We ran PBEsol on B$_{4}$Pd (R$\bar{3}$m, No. 166) and found that its E$_{f}$ is 0.06 eV per atom.
When CHf$_{3}$Zr (Pm$\bar{3}$m, No. 221) is calculated with LDA, the E$_{f}$ is -0.28 eV per atom.
When LaNi3Cu2 (Cmmm) is calculated with PBEsol, the E$_{f}$ is -0.25 eV per atom. Experiment gives LaNi3Cu2 (P6/mmm) a formation enthalpy of -128.3 kJ/mol (298 K).
When La2Ir2Cu (Immm) is calculated with SCAN (remark: doubtful: it includes the strain energy of another functional's geometry), the E$_{f}$ is -0.66 eV per atom.
When GaAlPN (P-4m2) is calculated with HSE06 (remark: doubtful: it includes the strain energy of another functional's geometry), the E$_{f}$ is -0.55 eV per atom.
We ran WC on BiGe$_{2}$SbTe$_{5}$ (Cm, No. 8) (remark: doubtful: it includes the strain energy of another functional's geometry) and found that its E$_{f}$ is -0.06 eV per atom.
When CsCaBr3 (P4/mbm) is calculated with PBEsol, the E$_{f}$ is -2.13 eV per atom.
We ran vdW-DF-C09 on Bi$_{2}$CuLiSr$_{2}$ (P$\bar{6}$m2, No. 187) (remark: doubtful: it includes the strain energy of another functional's geometry) and found that its E$_{f}$ is -0.71 eV per atom.